DFT results

Sc2I2Br [C2/m]; r2SCAN+rVV10; electron mass parallel to the b-axis 1.2 m₀; effective mass of electrons at an angle of 14° to the crystallographic a axis 2.3 m₀; me* (14° from c*) 2.9 m₀
IrCoV2Si2 [Pm]; r²SCAN; electron effective mass me* at 25° to [10−1] 0.43 m₀; electron effective mass perpendicular to that direction 0.44 m₀
Na2LiPuI6 [R3]; r2SCAN+rVV10; effective mass of electrons in the (001) plane 31 m₀; me* along c 16 m₀
PdSe8Cl2 [Pbca]; r2SCAN+rVV10; electron mass parallel to the b-axis 0.97 m₀; me* along c 1.1 m₀; electron effective mass along [100] 3.0 m₀
TaMnSr2O6 [C2/m]; r2SCAN+U; me* along c 0.41 m₀; electron mass parallel to the b-axis 0.43 m₀
MnW(PO4)2 [P21/m]; r2SCAN+U; electron mass parallel to the b-axis 1.2 m₀; electron effective mass along [100] 22 m₀
PuPbSr2O6 [P2_1/c]; r²SCAN; electron mass parallel to the b-axis 8.8 m₀; me* (20° from a*) 12 m₀
SrEuCN2I2 [Cm]; r²SCAN; electron mass parallel to the b-axis 0.47 m₀; me* (14° from c*) 1.0 m₀; effective mass of electrons at an angle of 14° to the crystallographic a axis 1.7 m₀
CsNaThF6 [P-3]; r²SCAN; effective mass of electrons in the (001) plane 7.3 m₀
VAlY2O6 [P2_1/c]; r2SCAN+U; electron effective mass me* at 11° to [10−1] 28 m₀
C16H6O8Pb2 [C2/m]; r2SCAN+rVV10; me* (2° from c*) 0.45 m₀; effective mass of electrons at an angle of 2° to the crystallographic a axis 1.2 m₀
Ag8GeTe6 [P1]; r2SCAN+rVV10; electron effective mass me* at 8° to [101] 0.21 m₀; electron effective mass me* at 11° to [1−1−1] 0.40 m₀; electron effective mass me* at 16° to [110] 0.55 m₀
Sr2OsO5 [Pnma]; r²SCAN; electron effective mass along [100] 1.6 m₀; electron mass parallel to the b-axis 2.6 m₀; me* along c 10 m₀
W3HfTl2O12 [R-3m]; r²SCAN; effective mass of electrons in the (001) plane 1.0 m₀
NiAs2O6 [P-31m]; r2SCAN+U; effective mass of electrons in the (001) plane 0.32 m₀; me* along c 0.43 m₀
glaserite-type V2LuK3O8; r²SCAN; effective mass of electrons in the (001) plane 1.5 m₀; me* along c 3.6 m₀
Al4BaO7 [Pnma]; r²SCAN; electron mass parallel to the b-axis 0.43 m₀; electron effective mass along [100] 0.43 m₀; me* along c 0.45 m₀
Rb2CsBr3 [Immm]; r2SCAN+rVV10; electron effective mass along [100] 0.38 m₀; electron mass parallel to the b-axis 0.39 m₀; me* along c 0.39 m₀
SiO2 [Cmc21]; r²SCAN; me* along c 0.57 m₀; electron mass parallel to the b-axis 0.63 m₀; electron effective mass along [100] 0.64 m₀; vs measured: SiO2 (amorphous): electron mass = 0.5 m_e (film, tunnelling effective mass, thermally grown thin oxide, Fowler-Nordheim tunnelling)
Zn2TeF8 [C2/m]; r²SCAN; me* (2° from a*) 0.90 m₀; electron mass parallel to the b-axis 1.8 m₀; conduction-band effective mass at 2° from the c axis 2.3 m₀
ordered Sr0.375Ca0.625MnO3 [P4/mmm]; r2SCAN+U; effective mass of electrons in the (001) plane 0.57 m₀; me* along c 0.37 m₀
FrAuS2 [Cmcm]; r2SCAN+rVV10; me* along c 0.32 m₀; electron mass parallel to the b-axis 2.5 m₀; electron effective mass along [100] 2.7 m₀
SrSbO2I [Cmcm]; r²SCAN; me* along c 0.58 m₀; electron mass parallel to the b-axis 0.59 m₀; electron effective mass along [100] 1.1 m₀
BaCe2MnS5 [I4/mcm]; r²SCAN; effective mass of electrons in the (001) plane 0.90 m₀; me* along c 1.9 m₀
ScPdRbCl6 [P312]; r2SCAN+rVV10; effective mass of electrons in the (001) plane 8.8 m₀; me* along c 18 m₀
LiNp4O12 [P-1]; r²SCAN; me* along [011] 1.6 m₀; electron effective mass me* at 2° to [101] 3.0 m₀; electron effective mass me* at 2° to [110] 23 m₀
SnY2Na2S6 [C2/m]; r²SCAN; electron effective mass along [100] 0.50 m₀; electron mass parallel to the b-axis 0.52 m₀; me* (⊥ ab) 6.7 m₀
ScMnKS3 [Cmcm]; r²SCAN; me* along c 0.94 m₀; electron effective mass along [100] 1.7 m₀
LaSbO3 [P2_1/m]; r2SCAN+rVV10; electron mass parallel to the b-axis 0.77 m₀; me* (12° from a*) 1.1 m₀; conduction-band effective mass at 12° from the c axis 4.7 m₀
ordered Cs1.5Na0.5MgPb [Pm]; r²SCAN; electron mass parallel to the b-axis 0.16 m₀; electron effective mass along [100] 0.21 m₀; me* (⊥ ab) 0.33 m₀
Ga2Te2Se [Cc]; r2SCAN+rVV10; me* (17° from c*) 0.21 m₀; effective mass of electrons at an angle of 17° to the crystallographic a axis 0.24 m₀; electron mass parallel to the b-axis 0.34 m₀
strontium nitride fluoride (Sr2NF) [R-3m]; r²SCAN; effective mass of electrons in the (001) plane 0.37 m₀; me* along c 0.46 m₀